Simulation summary

compound; symmetry; system; functional; calculated bandgap energy [eV]
Rb2Si2Se5; C2/c; -3.6% biaxial strain in the (001) plane; N12-SX; 3.53
HBr; Fm-3m; at 1.5 GPa; LDA; 0.00
Pb5HgS6; C2/m; (001) in-plane biaxial strain of +0.8%; PBEsol; 0.30
ordered Ga0.75Al0.25P0.25As0.75; Pmm2; [100] axis strained uniaxially by +3%; SCAN; 1.18